compound	symmetry	functional	result
SrEuTcH6	F-43m	r2SCAN	Bader volume averaged over Sr sites 17.8 Å3; Bader volume averaged over Eu sites 19.4 Å3; Bader volume averaged over Tc sites 16.9 Å3; Bader volume averaged over H sites 8.9 Å3
trigonal Cu3Ni2Sc4	P-3m1	r2SCAN	Bader volume averaged over Sc sites 11.3 Å3; Bader volume averaged over Ni sites 20.7 Å3; Bader volume averaged over Cu sites 18.5 Å3
orthorhombic Mo5Ti	Cmmm	r2SCAN	Bader volume averaged over Ti sites 10.0 Å3; Bader volume averaged over Mo sites 16.7 Å3
orthorhombic InCaKTe3	Cmcm	r2SCAN+rVV10	Bader volume averaged over K sites 23.2 Å3; Bader volume averaged over Ca sites 14.8 Å3; Bader volume averaged over In sites 23.0 Å3; Bader volume averaged over Te sites 50.6 Å3
orthorhombic InBiBa4O8	Cmmm	r2SCAN	Bader volume averaged over Ba sites 24.4 Å3; Bader volume averaged over Bi sites 11.9 Å3; Bader volume averaged over In sites 11.2 Å3; Bader volume averaged over O sites 15.1 Å3
tetragonal Ga2Co5Ti	I4/mmm	r2SCAN	Bader volume averaged over Ti sites 8.9 Å3; Bader volume averaged over Co sites 12.4 Å3; Bader volume averaged over Ga sites 12.4 Å3
orthorhombic In5Ir	Pmma	r2SCAN	Bader volume averaged over Ir sites 23.6 Å3; Bader volume averaged over In sites 22.7 Å3
tetragonal ordered YSe0.8S0.2	I4/mmm	r2SCAN	Bader volume averaged over Y sites 16.1 Å3; Bader volume averaged over Se sites 31.2 Å3; Bader volume averaged over S sites 28.5 Å3
triclinic C16H16N4O4	P-1	r2SCAN+rVV10	Bader volume averaged over C sites 9.1 Å3; Bader volume averaged over H sites 4.0 Å3; Bader volume averaged over O sites 16.2 Å3; Bader volume averaged over N sites 15.4 Å3
NaLiTa2Se4	P-3m1	r2SCAN	Bader volume averaged over Na sites 9.0 Å3; Bader volume averaged over Li sites 3.6 Å3; Bader volume averaged over Ta sites 15.1 Å3; Bader volume averaged over Se sites 27.5 Å3
monoclinic Zn4Ir	C2/c	r2SCAN	Bader volume averaged over Ir sites 20.1 Å3; Bader volume averaged over Zn sites 12.2 Å3
LiMnH3	Pmmn	r2SCAN	Bader volume averaged over Li sites 3.4 Å3; Bader volume averaged over Mn sites 10.9 Å3; Bader volume averaged over H sites 7.1 Å3
tetragonal Bi2U	P4/nmm	r2SCAN+rVV10	Bader volume averaged over U sites 24.2 Å3; Bader volume averaged over Bi sites 33.4 Å3
hexagonal MnLa6Sb2	P-62m	r2SCAN+rVV10	Bader volume averaged over La sites 29.5 Å3; Bader volume averaged over Mn sites 32.8 Å3; Bader volume averaged over Sb sites 42.4 Å3
tetragonal AgRhYCa	P4mm	r2SCAN	Bader volume averaged over Ca sites 14.3 Å3; Bader volume averaged over Y sites 15.5 Å3; Bader volume averaged over Rh sites 28.9 Å3; Bader volume averaged over Ag sites 30.1 Å3
monoclinic RhScO3	P21/c	r2SCAN	Bader volume averaged over Sc sites 8.4 Å3; Bader volume averaged over Rh sites 11.9 Å3; Bader volume averaged over O sites 10.7 Å3
hexagonal AuY4C2S	P-6m2	r2SCAN	Bader volume averaged over Y sites 14.7 Å3; Bader volume averaged over Au sites 31.2 Å3; Bader volume averaged over C sites 20.9 Å3; Bader volume averaged over S sites 27.0 Å3
AgZnIn	P3m1	r2SCAN	Bader volume averaged over Ag sites 19.6 Å3; Bader volume averaged over Zn sites 16.3 Å3; Bader volume averaged over In sites 21.2 Å3
triclinic GaInZnTe3S	P1	r2SCAN+rVV10	Bader volume averaged over Zn sites 16.2 Å3; Bader volume averaged over In sites 22.8 Å3; Bader volume averaged over Ga sites 16.6 Å3; Bader volume averaged over Te sites 40.2 Å3; Bader volume averaged over S sites 30.5 Å3
tetragonal Pt2LaB2C	I4/mmm	r2SCAN	Bader volume averaged over La sites 18.8 Å3; Bader volume averaged over Pt sites 18.4 Å3; Bader volume averaged over B sites 5.2 Å3; Bader volume averaged over C sites 14.9 Å3
rhombohedral CsBO2	R-3c	r2SCAN	Bader volume averaged over Cs sites 35.2 Å3; Bader volume averaged over B sites 1.9 Å3; Bader volume averaged over O sites 18.9 Å3
monoclinic VTi4Se8	C2/m	r2SCAN	Bader volume averaged over Ti sites 9.8 Å3; Bader volume averaged over V sites 11.3 Å3; Bader volume averaged over Se sites 27.8 Å3
cubic AgCo4Hf	F-43m	r2SCAN	Bader volume averaged over Hf sites 13.1 Å3; Bader volume averaged over Co sites 12.5 Å3; Bader volume averaged over Ag sites 16.6 Å3
orthorhombic CoFe2	Cmmm	r2SCAN	Bader volume averaged over Fe sites 11.2 Å3; Bader volume averaged over Co sites 11.9 Å3
tetragonal GaPt5Zr	P4/mmm	r2SCAN	Bader volume averaged over Zr sites 11.3 Å3; Bader volume averaged over Pt sites 18.6 Å3; Bader volume averaged over Ga sites 10.2 Å3
orthorhombic Zn2IrLa	Cmcm	r2SCAN	Bader volume averaged over La sites 21.8 Å3; Bader volume averaged over Ir sites 24.0 Å3; Bader volume averaged over Zn sites 16.7 Å3
cubic InCuRhSc	F-43m	r2SCAN	Bader volume averaged over Sc sites 10.4 Å3; Bader volume averaged over Rh sites 21.6 Å3; Bader volume averaged over Cu sites 15.7 Å3; Bader volume averaged over In sites 17.9 Å3
hexagonal TiHfCSe	P-6m2	r2SCAN	Bader volume averaged over Hf sites 12.4 Å3; Bader volume averaged over Ti sites 9.3 Å3; Bader volume averaged over C sites 14.4 Å3; Bader volume averaged over Se sites 22.5 Å3
hexagonal Au5Y	P-62m	r2SCAN	Bader volume averaged over Y sites 13.5 Å3; Bader volume averaged over Au sites 20.2 Å3
K2S	Fm-3m	r2SCAN+rVV10	Bader volume averaged over K sites 23.8 Å3; Bader volume averaged over S sites 46.9 Å3
triclinic US4Cl	P-1	r2SCAN+rVV10	Bader volume averaged over U sites 17.4 Å3; Bader volume averaged over S sites 24.7 Å3; Bader volume averaged over Cl sites 24.5 Å3
tetragonal ZnCuYLa	P4mm	r2SCAN	Bader volume averaged over La sites 25.1 Å3; Bader volume averaged over Y sites 17.1 Å3; Bader volume averaged over Cu sites 25.1 Å3; Bader volume averaged over Zn sites 26.5 Å3